r²SCAN+rVV10 predicts that the reaction Al-N + H2 → Al-H + H-N of one molecule with one Al-N bond in glassy Al$_{3}$O$_{3}$N (at one 1.97 Å bond picked as typical, with the attacked Al bonded to 3 O and 2 N, and the leaving N to 4 Al at angles of 88°, 98° and 124° to the bond, with the molecule beside it, before it reacts) (remark: a learned potential made the glass; other bonds change too) has a d(Al–N) between the attacked and leaving atoms of 1.97 Å, an interatomic distance from the attacked Al center to the attacking H of the reacting molecule of 2.63 Å, an attacking hydrogen–transferred hydrogen separation of 0.75 Å and a leaving N–transferred H separation of 2.58 Å.